Computed values

In experiments on undoped ZnSe (wurtzite, P63mc), the band gap is 2.8 eV (300 K, direct).
Q: What does vdW-DF2 give for Ta at the Zn position in wurtzite ZnSe in P63mc, #186 (doped with 6.25% tantalum) (remark: doubtful: the moment doesn't fit the electron count, so bands are partly filled on this k-mesh)?
A: The theoretical max. energy gap near EF is 0.698 eV and the theoretical HOMO-LUMO gap is 0.000 eV.

Q: What does SCAN+rVV10 give for Pd3Cu13 in Amm2?
A: The density of states within about 0.4 eV of the Fermi energy is 0.294 states/eV per atom.

Task: estimate the DFT (PBEsol) result for a sheet of In2Sb4Se4Te5.
Answer: EA 4.80 eV

Task: estimate the DFT (PBEsol) result for the (110) facet of NaLiZnSe2 in C2/m, #12 (film 7.6 angstroms in thickness).
Answer: EA 3.04 eV